First-principles data

With BEEF-vdW on rev-vdW-DF2 geometries, we obtain for an ordered monolayer of the carboxylic acid C9H18O2 (R-COOH → RCOO* + H*, R = octyl, H* on a surface anion) on bare rutile SnO2(110) (remark: not checked against measurements; sensitive to the slab's thickness; a small difference, which magnifies errors) a reaction energy per added molecule (on going from 2.33 to 3.11 per nm², negative if favourable) of -2.2 eV. Calculations on an ordered monolayer of the thiol C6HF5S (R-SH → RS* + H*, R = pentafluorophenyl, H* on a surface anion) on bare anatase TiO2(101) with r²SCAN+rVV10 on rev-vdW-DF2 geometries (remark: not checked against measurements; a small difference, which magnifies errors) yield a reaction energy per added molecule (on going from 2.07 to 2.58 per nm², negative if favourable) of -1.7 eV and a reaction energy per added molecule (on going from 2.58 to 3.45 per nm², negative if favourable) of -0.8 eV. Calculations on an ordered monolayer of the phosphonic acid C18H39O3P (R-PO(OH)2 → RPO3H* + ½ H2, R = octadecyl) on unmodified NiAl (110) surface with optB88-vdW on rev-vdW-DF2 geometries (remark: not checked against measurements; a small difference, which magnifies errors) yield a reaction energy per added molecule (on going from 3.46 to 4.33 per nm², negative if favourable) of -5.3 eV. Calculations on an ordered monolayer of the phosphonic acid C8H19O3P (R-PO(OH)2 → RPO3H* + H*, R = octyl, H* on a surface anion) on bare tetragonal SrTiO3(001), TiO2-ended with BEEF-vdW on rev-vdW-DF2 geometries (remark: not checked against measurements; a small difference, which magnifies errors) yield a reaction energy per added molecule (on going from 2.20 to 3.30 per nm², negative if favourable) of -3.2 eV.